otherwise H-covered Si(110), band of the bend of GeH bonded to Ge and two Si (2 modes per cell) at the reacting site after the step SiH4(g) → SiH3* + H* (at two bonded surface atoms (bare Ge and bare Ge)), 1.3 nm² cell; PBEsol (remark: not checked against measurements; the product may have lower forms); infrared intensity I_⊥ (per cell, field perpendicular to the surface plane) 0.8 km/mol
amorphous SiO2 with 4.1 OH per nm², band of the rock of CH3 bonded to N (mixed with the rock of CH3 bonded to C; the lower in wavenumber of 2 such; 4 modes per cell) at the reacting site after the step O-H* + O-Hf(NEtMe)3* → (O)2Hf(NEtMe)2* + HNEtMe (earlier: Hf(NEtMe)4 binds at O-H and loses NEtMe as HNEtMe), 1.5 nm² cell; PBEsol (remark: not checked against measurements; one small patch, and a learned potential made the glass; the product may have lower forms; rough, from few k-points); in-plane infrared intensity I_x + I_y per cell 7.4 km/mol